We ran WC on the yttrium cadmium niobium oxide YCd2NbO6 [R3] and found that its calculated band gap E_g is 2.51 eV.